Computed values

Task: estimate the DFT (r2SCAN) result for Oᵢ diffusion in trinickel aluminide [Pm3̄m, #221] (at the highest saddle for diffusion in three dimensions, O next to 1 Al and 3 Ni) (remark: run without spin, though r2SCAN would give the crystal moments).
Answer: Bader charge on O -1.25 e and O Bader volume 8.6 Å³

Q: What does r2SCAN on r2SCAN+rVV10 geometries give for an O atom (bonded to C) of intact adsorbed CO on a-HfO₂ (6.7 OH/nm²) (coverage 0.84 per nm²) (remark: one small patch, and a learned potential made the glass; less sure, as electrons probably drifted into a level that the hole pulls down)?
A: The Bader charge on O in the core-hole state, including the charge of the hole is -0.67 e and the adsorbate Bader electron gain in the core-hole state (overstates charge transfer) is 0.54.

Task: estimate the DFT (r2SCAN) result for Pt on Ga's site in InGaZnO4 [P2/m] (Ga and Zn ordered in rows, charge -1).
Answer: average partial charge from Bader analysis of 2 oxygen atoms 2.0 Å away from the defect center -1.18 e, average partial charge from Bader analysis of 2 oxygen atoms 2.1 Å away from the defect center -1.17 e, QTAIM charge of a single O atom 2.7 Å away from the defect centre -1.27 e, average partial charge from Bader analysis of 2 zinc atoms 2.9 Å away from the defect center 1.33 e, average partial charge from Bader analysis of 2 zinc atoms 3.0 Å away from the defect center 1.34 e and QTAIM charge of a single Ga atom 3.2 Å away from the defect centre 1.93 e

Q: What does r2SCAN on r2SCAN+rVV10 geometries give for a surface O atom (bonded to H and Si, and to Hf of the adsorbate; 0.2 Å below the adsorbate-free surface's top heavy atom) beside the adsorbed product of the step Ga-O-H* + HfCl4 → Ga-O-HfCl3* + HCl (earlier: GaMe3 binds at O-H and loses Me as CH4, then H2O replaces the grafted group's Me with OH, releasing CH4 (twice)) on α-cristobalite SiO2(101) with 4.9 single silanols per nm² (coverage 0.61 per nm²) (remark: the product may have lower forms)?
A: The Bader charge on O in the ground state is -1.55 e and the Bader charge on O in the core-hole state, including the charge of the hole is -0.95 e.

Q: What does DFT (r2SCAN) give for the vacancy–hydrogen complex (V(O)–Hᵢ) in alpha-aluminum oxide (charge -3) (remark: leaves out electrons in basins with no nucleus)?
A: The average partial charge from Bader analysis of 3 oxygen atoms 2.7 Å away from the defect center is -1.70 e, the QTAIM charge of a single O atom 3.0 Å away from the defect centre is -1.67 e, the QTAIM charge of a single Al atom 3.0 Å away from the defect centre is 2.50 e, the Bader charge of one Al atom 3.1 Å from the defect center (lower value of the 2 types at that distance) is 2.35 e, the Al QTAIM charge (single atom, 3.1 Å from the defect centre, higher-valued of 2 site types there) is 2.51 e and the QTAIM charge of a single O atom 3.3 Å away from the defect centre is -1.70 e.

Task: estimate the r2SCAN on r2SCAN+rVV10 geometries result for an O atom (bonded to C, and to Ga of the surface) of intact adsorbed acetic acid on pristine GaN(101̄0) (coverage 1.01 per nm²) (remark: at best metastable, as a reacted form is lower).
Answer: Bader charge on O in the ground state -1.18 e, Bader charge on O in the core-hole state, including the charge of the hole -0.69 e and adsorbate Bader electron gain in the core-hole state (overstates charge transfer) 0.38

Task: estimate the DFT (r2SCAN) result for osmium on the tin site (Os(Sn)) in rutile stannic oxide (charge +2).
Answer: average partial charge from Bader analysis of 2 oxygen atoms 4.6 Å away from the defect center -1.27 e

Task: estimate the r2SCAN on r2SCAN+rVV10 geometries result for an O atom (bonded to 2 Si and Co of the surface) of reacted O3 (split into 2 × O (on Si) and O (on Co and Si)) on (111)-oriented CoSi₂ with a bare surface ending in the atomic planes Si, Co, Si (coverage 0.91 per nm²) (remark: other products may be lower).
Answer: Bader charge on O in the ground state -1.58 e, Bader charge on O in the core-hole state, including the charge of the hole -0.98 e and adsorbate Bader electron gain in the core-hole state (overstates charge transfer) 0.42

Q: What does DFT (r2SCAN) give for an O atom (bonded to 2 Zr at 2.11 to 2.25 Å and 2 Hf at 2.21 to 2.34 Å; 4.3 Å into the orthorhombic Hf0.5Zr0.5O2 from the electrode's outer plane that the polarization points away from) in a stack of orthorhombic Hf₀.₅Zr₀.₅O₂ sandwiched between W(001) electrodes (remark: one small model of the interface)?
A: The Bader charge on O in the ground state is -1.39 e and the number of electrons gained by the core-ionized atom in bands within ~1 eV of EF is 0.00.

Q: What does r2SCAN on r2SCAN+rVV10 geometries give for an O atom (in ClOS; bonded to S, and to Si of the surface) of reacted SOCl2 (split into ClOS (on Si) and Cl (on Si)) on Si(100)-(2×1), with one H on each dimer atom (coverage 0.85 per nm²) (remark: other products may be lower)?
A: The Bader charge on O in the ground state is -1.38 e, the Bader charge on O in the core-hole state, including the charge of the hole is -0.83 e and the adsorbate Bader electron gain in the core-hole state (overstates charge transfer) is 0.23.

Q: What does r2SCAN on r2SCAN+rVV10 geometries give for an O atom (bonded to 3 Cu of the surface) of reacted N2O (split into N2 (on Cu) and O (on Cu)) on bare Cu(111) surface (coverage 1.14 per nm²) (remark: other products may be lower)?
A: The Bader charge on O in the ground state is -0.98 e, the Bader charge on O in the core-hole state, including the charge of the hole is -0.73 e and the adsorbate Bader electron gain in the core-hole state (overstates charge transfer) is 0.76.

Task: estimate the DFT (r2SCAN) result for titanium on the silicon site (Ti(Si)) in disilicon dinitride oxide [Cmc2₁, #36] (charge 0).
Answer: QTAIM charge of a single O atom 3.3 Å away from the defect centre -1.64 e, QTAIM charge of a single N atom 3.6 Å away from the defect centre -2.31 e and QTAIM charge of a single N atom 5.0 Å away from the defect centre -2.31 e

Q: What does DFT (r2SCAN) give for zinc on the gallium site (Zn(Ga)) in monoclinic gallium(III) oxide (charge -1, on the Ga site with 6 O at 1.94 to 2.07 Å, atom: O with 2 Ga at 1.81 to 1.90 Å and 1 Zn at 2.03 Å, 2.0 Å from the defect)?
A: The ground-state Bader charge of O is -1.29 e and the change in O Bader charge relative to the perfect crystal is 0.01 e.

Q: What does RPBE give for Oᵢ diffusion in cobalt [P6₃/mmc, #194] (ferromagnetic, at the highest saddle for diffusion in three dimensions, O next to 4 Co)?
A: The Bader charge on O is -1.00 e, the O Bader volume is 7.9 Å³, the local magnetic moment on O is 0.15 Bohr magnetons and the change in total magnetic moment relative to the perfect crystal is -0.1 Bohr magnetons.

Task: estimate the DFT (r2SCAN) result for the germanium–oxygen complex (Ge(Si)–Oᵢ) in beta-silicon nitride [P6₃/m, #176] (charge 0, atom: O with 1 N at 1.51 Å and 1 Si at 1.82 Å, part of the defect).
Answer: ground-state Bader charge of O -0.86 e

Q: What does DFT (r2SCAN) give for magnesium on the scandium site (Mg(Sc)) in cubic scandia (charge -1, on the Sc site with 6 O at 2.12 Å)?
A: The average partial charge from Bader analysis of 6 oxygen atoms 2.1 Å away from the defect center is -1.41 e, the average partial charge from Bader analysis of 6 scandium atoms 3.2 Å away from the defect center is 2.07 e and the average partial charge from Bader analysis of 3 scandium atoms 3.7 Å away from the defect center is 2.06 e.